First-principles data

Compound	Space group	System	Functional	Remark	N(E) within ~0.2 eV of EF [states/eV per atom]
(111) MoZn3 surface	Pm-3m	film thickness 4.4 Å	rev-vdW-DF2	doubtful	1.142